Calculated properties

Compound	Space group	Case	Theory	Remark	Result
rock-salt TaC	Fm-3m	+3% uniaxial strain along [110]	GGA-PBEsol	doubtful	strain energy 13.76 meV/atom
Cs$_{4}$K$_{2}$Rb$_{2}$SeS$_{3}$	Fmm2	-	GAM	-	average volume per atom 44.6 Å3/atom
Ca$_{2}$Sn$_{3}$Al	Cm	-	GGA-PBEsol	-	average volume per atom 26.0 Å3/atom
F₂GaO₆ScSe₂	Pm, no. 6	-	optB88-vdW	-	calculated E$_{g}$ (direct) 3.518 eV
copper germanium telluride	Imm2	-2% biaxial strain in the (010) plane	PBEsol+D3(BJ)	-	DOS within ~0.2 eV of E$_{F}$ 0.176 states/eV per atom
Cs2HfCl4Br2	I4/mmm	-	r²SCAN	-	theoretical density 4.082 g/cm3; mean distance to the closest neighbouring atom 2.784 Å; lattice parameter along the a axis 7.589 Å; lattice parameter c 10.54 Å; ⟨d⟩ from the Cs site to its 12 NNs 3.776 Å
La$_{2}$CdO$_{2}$	Fmmm	-	LDA	-	average volume per atom 21.4 Å3/atom
Pb$_{6}$S$_{3}$SeTe$_{2}$	C2/m	+5.4% shear strain between [010] and [100]	optB86b-vdW	-	calculated E$_{g}$ (direct) 0.429 eV
ordered Zn$_{0.5}$Cd$_{0.5}$S	I$\bar{4}$2d	-	vdW-DF	-	average volume per atom 24.6 Å3/atom
AcHgO$_{6}$I	P312	-	MS1	-	average volume per atom 15.8 Å3/atom
CdN$_{6}$	C2	at 10 GPa	r²SCAN	-	frequency of the lowest Γ-point optical mode (negative values denote imaginary frequencies) 47.19 cm-1; mean clamped-ion dielectric constant 4.265; isotropically averaged refractive index n(λ → ∞) 2.065
Pt$_{6}$CuSb	Fm$\bar{3}$m	-	LDA	-	E$_{f}$ -0.15 eV atom⁻¹
BaAl$_{2}$ZrO$_{6}$	P$\bar{3}$m1	-	r²SCAN	-	hole effective mass (harmonic mean over directions) 1.400 m_e
ZrTiZnGa	I$\bar{4}$m2	-	GGA-PBEsol	-	frequency of the lowest Γ-point optical mode (negative values denote imaginary frequencies) 154.0 cm-1; phonon resistivity ρ$_{ph}$ perpendicular to c at T = 300 K 27.50 μΩ·cm; e-ph resistivity at 300 K (I ∥ c) 71.72 μΩ·cm; electron-phonon mass enhancement parameter λ 0.408; electronic mean free path ℓ at 300 K 4.093 nm
InGa$_{3}$P$_{3}$Sb	P3m1	-	GGA-PBEsol	without LO-TO splitting	highest Γ-point phonon frequency 362 cm-1
Au2Cu2SnSb	I4mm	-	r²SCAN+rVV10	-	DOS within ~0.2 eV of E$_{F}$ 0.291 states/eV per atom
MgSbSe$_{2}$I	C2/m	+1.6% uniaxial strain along [100]	GGA-PBEsol	-	average volume per atom 27.1 Å3/atom
4H-stannic sulfide	-	+0.75% shear strain between [1-100] and [11-20]	PET-OMat-S+D3(BJ) (machine-learned potential)	-	strain energy 0.190 meV/atom; tangential stress 0.362 GPa
Ag$_{2}$ZnSnS$_{3}$Te	Cm	-	r²SCAN+rVV10	-	calculated band gap 0.30 eV
cubic antiperovskite Sr$_{3}$SiO	Pm$\bar{3}$m	-	HISS+SOC	-	electron effective mass m* 0.08 m_e
BeCdHgZnS$_{4}$	Pm	-	GGA-PBEsol	doubtful	mean clamped-ion dielectric constant 6.883; isotropically averaged refractive index n(λ → ∞) 2.624
CaMgVI6	P312	+1% biaxial strain in the (0001) plane	HSE06+D3	-	lattice parameter along the a axis 7.429 Å; lattice parameter c 7.058 Å; theoretical density 4.316 g/cm3; mean distance to the closest neighbouring atom 2.919 Å; minimum first-shell coordination distance d$_{min}$ of Mg 2.940 Å; maximum first-shell Mg–neighbour separation r$_{max}$ 2.940 Å
SrZrPd$_{2}$	P4/mmm	-	GGA-PBEsol	-	DOS within ~0.2 eV of E$_{F}$ 0.653 states/eV per atom; isotropic shear modulus μ (Hill approximation) 32.77 GPa; Young's modulus (Voigt–Reuss–Hill average) 86.57 GPa; second-order elastic constant C$_{11}$ 134.3 GPa; second-order elastic constant C$_{12}$ 67.07 GPa; second-order elastic constant C$_{13}$ 47.17 GPa
MgAgAuGeS$_{4}$	I$\bar{4}$	-	r²SCAN	-	electron effective mass m* 0.19 m_e